Calculated properties

| crystal | symmetry | system | method | remark | result |
|---|---|---|---|---|---|
| hydroxylated MgO(111), with 13.1 bridging OH per nm² | - | F atom (in CF; bonded to C) of reacted CF2 (split into CHFO (with OH from the slab, with no bond to the surface) and F (on Mg)), coverage 1.09 per nm² | HSE06 ΔSCF on r2SCAN+rVV10 geometries | its lab check passed, but had no case like this; other products may be lower; less sure, as electrons probably drifted into a level that the hole pulls down | E_B(F 1s) (adsorbate-free surface E_vac = 0, calibrated to one experimental line) 690.95 eV |
| amorphous Ga-Zn mixed oxide with a molar Ga-to-Zn ratio of 2:1 | - | O atom (bonded to 3 Ga; 3.97 Å from the defect) at an O vacancy (charge 0; the missing O was bonded to 2 Ga and 1 Zn; nearest metals Ga at 1.4 Å, Zn at 1.7 Å, Ga at 1.8 Å, Zn at 3.3 Å and Ga at 3.5 Å) | DFT-r2SCAN | not checked against measurements; a learned potential made the glass; with the core hole its sign may differ | initial-state ΔBE(O 1s) vs. the O mean in the defect-free film 0.08 eV; initial-state ΔBE(O 1s) vs. the same atom without the defect 0.00 eV |
| ordered Mg0.25Zn0.75Se | P-43m, cubic | W in an interstitial position, ordered alloy | DD-RSH-CAM | - | d_NN(W–Se) at q = +3 2.68 Å; d_NN(W–Zn) at q = +2 2.65 Å; d_NN(W–Zn) at q = +1 2.62 Å; d_NN(W–Zn) at q = 0 2.51 Å; d_NN(W–Zn) at q = -1 2.52 Å |
| Ge-H bond oxidation by CH3CO3H with HF in aqueous solution, Ge(SiH3)3-H cluster model of SiGe | - | 3 additional explicit water molecules, 1 M preassociated etchant, single-step oxidation | r2SCAN-D4/SMD//B3LYP-D4 | this method missed its lab check; the change with temperature is unreliable; B3LYP-D4 and ωB97M-V disagree, so the saddle may be misplaced; ωB97M-V's barriers for Ge and SiGe are far above those from measured etch rates | base-10 logarithm of the per-bond Eyring rate in s⁻¹ at 80 °C and a pre-associated etchant concentration of 1 mol L⁻¹ 2.0 |
| wet-etch step in which aqueous F⁻ breaks the In-N bond of the InN cluster model In(OH)F(H2O)-NHIn(OH)2(H2O) | - | 1 M etchant, 3 more waters treated explicitly, bond from the metal to the incoming group forms first | PBE0-D3(BJ)/SMD//B3LYP-D4 | this method missed its lab check; includes the metal's uptake of water; the metal may hold too few waters; forms with a further bridge, which can be much lower, were left out | Gibbs free energy of association of the separated reactants into the reactant complex at 25 °C -12.5 kJ/mol; ΔG(TS1) vs. separated reactants (In-F forms, In-O breaks, 25 °C) 21.3 kJ/mol; ΔG of the product complex vs. separated reactants (25 °C) -24.8 kJ/mol |
| amorphous In-Ga oxide (In:Ga = 1:5) | - | Ga atom (bonded to 6 O; 3.74 Å from the defect) at interstitial H (charge -1; as H on metal; nearest metals Ga at 1.7 Å, In at 1.8 Å, Ga at 2.3 Å, In at 2.8 Å and Ga at 3.6 Å) | DFT-r2SCAN | not checked against measurements; a learned potential made the glass; usually not the lowest form at this charge; without the cell's charged background, about 0.2 eV higher per unit of positive charge; with the core hole its sign may differ | initial-state ΔBE(Ga 1s) vs. the Ga mean in the defect-free film -0.64 eV; initial-state ΔBE(Ga 1s) vs. the same atom without the defect 0.03 eV |
| GaSb | F-43m, cubic | biaxial tension, ε_xx = ε_yy, σ_zz = 0, z ⊥ (111) | DFT-r2SCAN | - | ε_zz at ε_xx = ε_yy = 12% -4.5 %; ε_zz at ε_xx = ε_yy = 14% -5.1 %; ε_zz at ε_xx = ε_yy = 16% -5.7 %; ε_zz at ε_xx = ε_yy = 18% -6.3 %; ε_zz at ε_xx = ε_yy = 20% -7.1 %; ε_zz at ε_xx = ε_yy = 22% -7.9 % |
| the reaction MoO2I2* → MoOI2* + O* on Mo(321) precovered with 10.8 H per nm² | - | 1.11 nm² cell | rev-vdW-DF2 | this method missed its lab check on clean surfaces' barriers; the layer rearranges into a higher form than its reference, and a lower one may exist | E_TS relative to the gas-phase reactant -4.72 eV; coverage-induced shift of the transition-state energy from its clean-surface value, both relative to the gas phase 2.15 eV |
| adsorbate-free GaAs(001)-β2(2×4) | - | reaction PH2C(CH3)3(g) → PHC(CH3)3* + H* (dissociative adsorption) at the two atoms of one dimer (bare As and bare As), top-dimer site, 2.55 nm² simulation cell | ωB97M-V//r2SCAN+rVV10 | r2SCAN+rVV10 missed its lab check on barriers; the adsorbed state is at another site | forward reaction barrier from the adsorbed state 2.05 eV |
| bare SrO-terminated tetragonal SrTiO3(001) | - | etch step SOCl2(g) → Cl (on 4 Sr) + SOCl (on 1 O and 3 Sr), with the surface's Ti-O, Sr-O, Sr-O and Sr-O parted (SOCl2 breaking its S-Cl bond), 1.21 nm^2 surface supercell | r2SCAN+rVV10 | - | difference in zero-point vibrational energy between the product and the separated reactants 0.05 eV |
| 2H-MoSe2 | P6_3/mmc, hexagonal | Fe dopant on a Mo site | r2SCAN+rVV10 with HSE06 band edges | unreliable, as a larger cell changes the relaxation energy greatly; this method missed its lab check on levels | reorganisation energy λ for hole capture by a centre of charge -1 0.10 eV; ⟨ħω⟩ (h⁺ capture, initial q = -1) 16 meV |
| a regular Si-Si bond near the interface of SiO2 on relaxed Si0.75Ge0.25(001) | - | 0.5 Å into the Si0.75Ge0.25 from interface 1, at a site bonded to 1 Ge + 1 O + 2 Si | DFT-HSE06 | one site in one model | net magnetic moment (spin only) in charge state 0 0.00 Bohr magnetons; shortest distance across the site, Si-Si (charge state 0) 2.32 Å |